DFT results

A substitutional yttrium impurity at the calcium site in CaSc₂Pt₃ (P4/mmm) (on 1 of 4 sublattice sites) was studied in r²SCAN, where its density of states within about 0.4 eV of the Fermi level equals 0.495 states/eV per atom. Within HSE, I substituting for S (4-fold site) in BaCo2S3 (Cmcm) (1 in 12) (remark: doubtful: the cells may be in different spin or electronic states, so their differences needn't come from the stated change) is found to have a density of states within about 0.4 eV of the Fermi level of 0.026 states/eV per atom, a spin polarisation near the Fermi level of 19.47 %, a net spin moment of the cell of 17 μB and a largest spin moment on one atom of 2.354 μB. Within mBEEF, Nb₃B₂ (P4/mbm) is found to have a density of states within about 0.4 eV of the Fermi level of 0.299 states/eV per atom. Within HSE, the (1 0 0) face of BeAg₂SnSe₄ (I4̄) (thickness t = 5.9 Å) is found to have a computed smallest direct gap of 0.790 eV. A 2D sheet of Zr₂TiS₃Se₃ (Cm) (layer number N = 1) was studied in HSE06+D3, where its cleavage energy equals 0.25 J/m². Within GGA-PBEsol, TiV₂N (P4/nmm) is found to have a density of states within about 0.4 eV of the Fermi level of 0.797 states/eV per atom. Within GGA-PBEsol, the (1 1 0) face of Co₄Pt (I4/m) (thickness t = 12.0 Å) is found to have a mean distance to the nearest neighbour of 2.414 Å, a distance between the film's outermost nuclei of 10.91 Å and a shortest distance between two atoms of 2.333 Å. The (1 0 0) face of PtGeS (Pca2₁) (thickness t = 11.7 Å) was studied in r²SCAN, where its mean distance to the nearest neighbour equals 2.330 Å, its distance between the film's outermost nuclei equals 10.30 Å and its shortest distance between two atoms equals 2.285 Å. Within r2SCAN+D3(BJ), Ta₄Te₇S (Pm) (remark: doubtful: it includes the strain energy of another functional's geometry) is found to have a formation energy of -0.51 eV per atom. RbGeVCl₆ (P312) was studied in HSE (remark: doubtful), where its hole mass (harmonic mean over directions) equals 3.055 m_e. A neutral B vacancy in Sc2Rh6B (Fm-3m) (36-atom cell) was studied in SCAN+rVV10, where its density of states within about 0.4 eV of the Fermi level equals 0.729 states/eV per atom. A neutral manganese-on-antimony antisite in Mn₂CoSb (F4̄3m) (supercell size: 32 atoms) was studied in r²SCAN (remark: doubtful: the cell may not be fully relaxed), where its density of states within about 0.4 eV of the Fermi level equals 0.745 states/eV per atom, its spin polarisation near the Fermi level equals -42.63 %, its net spin moment of the cell equals 68.64 μB and its largest spin moment on one atom equals 3.725 μB. Within r²SCAN, Ga₂AlSb₃ (Cmc2₁) is found to have a volume of 29.0 Å³ per atom. K2AgAuS2 (C2/m) was studied in TASK, where its computed band gap equals 3.53 eV. The (0 1 0) face of NiSbO₂ (C222₁) (thickness t = 8.4 Å) was studied in HSE, where its density of states within about 0.2 eV of the Fermi level equals 0.039 states/eV per atom, its spin polarisation near the Fermi level equals -53.46 % and its largest spin moment on one atom equals 1.167 μB. A neutral vacancy on the gallium sublattice (site 1 of 3) in Sr₂ZnGa₄Al₃ (P4̄m2) (supercell size: 30 atoms) was studied in r²SCAN, where its density of states within about 0.4 eV of the Fermi level equals 0.273 states/eV per atom.